DFT results

At the HISS level, a complex of a Mg substitutional on Si and a Ti substitutional on Si in 4H-carborundum (Si_k–Si_k site pair, M(q = 0) = 2 μ_B, M(q = -1) = 1 μ_B) (remark: the spin is unsure; from an extrapolated curve; such barriers missed their lab check, and real ones can be far lower) shows a classical hole capture barrier at charge -1 from the configuration coordinate diagram of 0.17 eV. According to HISS, a complex of a Ba substitutional on Hf and a H interstitial defect in baddeleyite-type hafnium dioxide (spin-polarized, total moment 1 μB at charge state -2 and 0 μB at charge state -3) (remark: one charge is never the lowest (negative U); one vibration describes it poorly; the host also self-traps holes; from an extrapolated curve; such barriers missed their lab check, and real ones can be far lower) has a classical hole capture barrier at charge -3 from the configuration coordinate diagram of 0.57 eV. At the DD-r2SCAN level, a C interstitial defect in monoclinic zirconium oxide (N↑ − N↓ equivalent to 1 μB at q = -1 and 0 μB at q = -2, higher-lying local minimum at q = -1) (remark: one charge is never the lowest (negative U); such barriers missed their lab check, and real ones can be far lower) shows a classical electron-capture energy barrier from the crossing of the configuration-coordinate curves, initial charge -1 of 0.38 eV and an activation barrier for capture of an electron at charge -1, Marcus model of 0.34 eV. According to HSE06, a Mo substitutional on Ti in rutile titania (P4$_{2}$/mnm) (N↑ − N↓ equivalent to 2 μB at q = 0 and 3 μB at q = -1, higher-lying local minimum at q = 0) (remark: the carrier changes its orbital on the way; depends on the cell's size; the host also self-traps holes; from an extrapolated curve; such barriers missed their lab check, and real ones can be far lower) has a classical hole capture barrier at charge -1 from the configuration coordinate diagram of 1.46 eV. At the HSE06 level, an Os substitutional on Al in wurtzite aluminium nitride (P6$_{3}$mc) (spin-polarized, total moment 1 μB at charge state 0 and 2 μB at charge state -1) (remark: such barriers missed their lab check, and real ones can be far lower) shows a classical electron-capture energy barrier from the crossing of the configuration-coordinate curves, initial charge 0 of 0.43 eV and an activation barrier for capture of an electron at charge 0, Marcus model of 0.39 eV. According to HSE06, Cd on Ga's site next to a vacancy of Ga in wurtzite GaN (P63mc) (net spin 1 μB at charge +1 and 0 μB at charge 0) (remark: the same atoms are lower as another defect; from an extrapolated curve; such barriers missed their lab check, and real ones can be far lower) has a classical hole capture barrier at charge 0 from the configuration coordinate diagram of 0.22 eV. According to HISS, Te on As's site next to a vacancy of As in zinc-blende GaAs (F-43m) (net spin 0 μB at charge +2 and 1 μB at charge +1) (remark: one charge is never the lowest (negative U); such barriers missed their lab check, and real ones can be far lower) has a classical hole capture barrier at charge +1 from the configuration coordinate diagram of 0.14 eV and a Marcus barrier for valence-band hole capture by the +1 charge state of 0.08 eV. According to DD-r2SCAN, a complex of a Be substitutional on Ga and an O vacancy in monoclinic gallia (Ga site: 6-fold O coordination, mean distance 2.00 Å, O site: 3-fold Ga coordination, mean distance 1.87 Å, net moment 1 μB (q = 0) and 0 μB (q = -1), metastable geometry for q = 0) (remark: one charge is never the lowest (negative U); such barriers missed their lab check, and real ones can be far lower) has a classical electron-capture energy barrier from the crossing of the configuration-coordinate curves, initial charge 0 of 0.13 eV and an activation barrier for capture of an electron at charge 0, Marcus model of 0.15 eV.